Task: estimate the r²SCAN molecular dynamics result for one impact of a neutral 25 eV Ar atom on α-quartz SiO2(0001) with 9.7 geminal silanols per nm², after adding 2.8 HF per nm² (incident along the normal, aimed at a point 0.1 Å from the highest Si atom, on a line that passes 1.57 Å from H 1.6 Å above the top and 1.78 Å from O 1.6 Å above the top, slab at 0 K, depths below the host's highest atom, negative above it) (remark: the total energy wasn't well conserved; one trajectory, not a mean).
Answer: kinetic energy carried by the projectile 1.2 fs into the trajectory 25.02 eV, kinetic energy carried by the projectile 7.1 fs into the trajectory 24.93 eV, kinetic energy carried by the projectile 13 fs into the trajectory 24.33 eV, kinetic energy carried by the projectile 19 fs into the trajectory 22.64 eV, kinetic energy carried by the projectile 25.2 fs into the trajectory 20.75 eV and kinetic energy carried by the projectile 31.6 fs into the trajectory 16.98 eV

Task: estimate the r²SCAN molecular dynamics result for one impact of a neutral 25 eV Ar atom on Si0.5Ge0.5(100)-2×1 passivated with one hydrogen atom per dimer atom (θ = 0°, impact point 0.1 Å from the uppermost Si atom, impact parameter 0.50 Å to an H at +1.4 Å and 0.10 Å to an Si at 0 Å relative to the top, Ts = 0 K, depth positive below the highest host atom, negative above) (remark: one trajectory, not a mean).
Answer: kinetic energy carried by the projectile 33.4 fs into the trajectory 6.21 eV, kinetic energy carried by the projectile 67.3 fs into the trajectory 0.32 eV, kinetic energy carried by the projectile 143.3 fs into the trajectory 0.67 eV, kinetic energy carried by the projectile 212.4 fs into the trajectory 0.63 eV, kinetic energy carried by the projectile 329.6 fs into the trajectory 0.49 eV and kinetic energy carried by the projectile 405.4 fs into the trajectory 0.55 eV